Calculated properties

| Compound | Space group | System | Method | Remark | Result |
|---|---|---|---|---|---|
| Ba7Al4Ge9 | Fmm2 | r2SCAN structure, axes c < a < b | LAK | - | average Fermi velocity 2.96 ×10⁵ m/s |
| amorphous In-Ga-Zn oxide (In:Ga:Zn = 2:2:1) | - | In atom (bonded to 6 O; 3.49 Å from the defect) at interstitial H (charge +1; as a hydroxyl; nearest metals In at 2.3 Å, Ga at 2.6 Å, In at 2.6 Å, In at 2.7 Å and Ga at 2.9 Å) | r2SCAN | such values missed their lab check, which had only other elements; a learned potential made the glass | ¹¹⁵In quadrupolar coupling constant C_Q 139 MHz; EFG tensor asymmetry 0.26 |
| beta-Si3N4 (0001) (clean surface) | - | surface N atom (bonded to Si, and to W of the adsorbate; 0.1 Å below the adsorbate-free surface's top heavy atom) beside reacted WF6 (split into F4W (on N and Si) and 2 × F (on Si)), θ = 0.67 nm⁻² | r2SCAN on r2SCAN+rVV10 geometries | the surface is metastable, as it has a lower form; other products may be lower | ground-state QTAIM charge of N -1.32 e |
| Chevrel-type CdMo6Se8 | - | structure optimized with r2SCAN | PBEsol | - | average Fermi velocity 1.70 ×10⁵ m/s |
| α-cristobalite SiO2(101) with OSiMe3 and OH coverages of 2.4 and 2.4 nm⁻² | - | Cl atom (bonded to Ta; Cl-Ta 2.26 Å) of intact adsorbed TaCl5, θ = 0.61 nm⁻² | PBEsol ΔSCF on r2SCAN+rVV10 geometries | its lab check passed, but had no case like this; one of several forms of this termination | Cl 2p3/2 core-level binding energy (CLBE, from the surface's pre-adsorption vacuum level, aligned to one measured peak) 204.59 eV |
| reaction of aqueous HF2⁻ with the arsenic-doped oxide model cluster Si(OH)3-OAs(OH)2 that breaks the Si–O bond | - | 3 extra explicit H2O, [etchant] = 1 M, associative pathway | ωB97M-V/SMD//B3LYP-D4 | this method missed its lab check | relative Gibbs energy of the post-reaction complex (25 °C, separated reactants as zero) 0.3 kJ mol⁻¹ |
| silicon | - | interstitial carbon adjacent to interstitial nitrogen, charge 0, Cs symmetry, local vibrational mode: the 3rd highest of 6, shared by the defect's N and C | r2SCAN | - | harmonic ¹⁴N → ¹⁵N isotope shift for the defect N atom -4.1 1/cm; harmonic vibrational frequency shift on substituting ¹³C for the defect's ¹²C -4.9 1/cm |
| aluminum nitride | - | yttrium atom occupying an aluminum lattice site adjacent to a vacant aluminum site, N↑ − N↓ equivalent to 3 μB at q = 0 and 2 μB at q = -1 | r2SCAN | the spin is unsure; such barriers missed their lab check, and real ones can be far lower | classical thermal barrier for hole capture from the 1D configuration-coordinate model, starting charge state -1 0.42 eV; Marcus hole-capture barrier, q = -1 0.24 eV |
| the reaction SiClCH2CHCH2* → CH2CHCH2* + SiCl* on Si-terminated MnP-type RhSi(011) (axes b < a < c) | - | - | optB88-vdW//rev-vdW-DF2 | not checked against measurements | reaction energy for separately adsorbed reactants and products 0.20 eV |
| Ne + Kr system (two neutral atoms in free space) | - | lowest electronic state identified | scalar-relativistic r2SCAN | - | energy of the next electron configuration found above the lowest at 0.3 Å separation 0.65 eV; energy of the next electron configuration found above the lowest at 0.35 Å separation 0.40 eV |
| the reaction Rh(C2H5)(PF3)2* + H* → Rh(PF3)2* + C2H6* on Rh(111) | - | - | harmonic transition-state theory on rev-vdW-DF2 | this method missed its lab check on barriers | log10 of the forward rate constant in s⁻¹ at 200 °C, per site at unit coverages 5.7; log10 of the forward rate constant in s⁻¹ at 300 °C, per site at unit coverages 7.0; log10 of the forward rate constant in s⁻¹ at 400 °C, per site at unit coverages 8.0; common logarithm of the rate constant of the back reaction in s⁻¹ per site, at 300 °C and unit coverages 6.9 |
| KAu5 | P6/mmm | r2SCAN structure | PBEsol + Boltzmann transport with a constant mean free path | not checked against measurements | transverse orbital magnetoresistance Δρ/ρ at Bλ = 100 T nm (averaged over three axes) 2.2 %; transverse orbital magnetoresistance Δρ/ρ at Bλ = 1000 T nm (averaged over three axes) 49 %; ordinary (orbital) longitudinal magnetoresistance averaged over three axes at a field–mean-free-path product of 100 T nm 1.0 %; ordinary (orbital) longitudinal magnetoresistance averaged over three axes at a field–mean-free-path product of 1000 T nm 20 % |
| interstitial H near the interface of HfO2/SiO2 on Si(001) | - | 6.5 Å into the Si from interface 1, the upper (001) face of Si against SiO2, bonded to 2 Si at charge +1, bonded to 1 Si at charge -1 | HISS | one site in one model; a metastable level in HSE06; its depth differs with its charge; the same calculation in HSE06 missed its lab check | E_t − E_v (+1/0), Si 1.16 eV |
| restructured clean m-HfO2(001) after adsorption of 8.5 HBr molecules per nm² | - | cell area 1.05 nm² | r2SCAN+rVV10 | a rebuilt layer, which a real surface needn't reach | Q_Bader (mean, before modification) of surface O that ends up bonded to 1 added H -1.28 e; mean net atomic charge (Bader) after modification, surface O with 1 added H neighbours -1.31 e; mean d(O–Hf) of intact back bonds, pre-modification, surface O receiving 1 added H 1.976 Å; mean interatomic distance along intact O–Hf back bonds in the modified surface, for surface O binding 1 added H 2.098 Å |
| bare Cu(111) | - | reaction HfCp(NMe2)3 → C11H22HfN3* + H* (by C-H scission; HfCp(NMe2)3 = (cyclopentadienyl)tris(dimethylamido)hafnium) at a full inhibitor layer of 2,2,6,6-tetramethyl-3,5-heptanedione (enol) (bound by Hthd → C11H19O2* + ½ H2; 1.3 per nm²), less one molecule per cell,, 1.48 nm² cell | r2SCAN+rVV10 | the inhibitors move aside, over an unknown barrier | Bader charge of the reacting Cu atom at the transition state 0.06 e; Bader charge of the reacting C atom at the transition state 0.60 e; Bader charge of the reacting H atom at the transition state -0.26 e |
| loss of one O atom from adsorbed CH3O to the surface, forming CH3* and O*, on Si-terminated WSi2(112) in the tetragonal phase | - | - | r2SCAN+rVV10//rev-vdW-DF2 | not checked against measurements; the surface itself rearranges | reaction energy for separately adsorbed reactants and products -1.18 eV |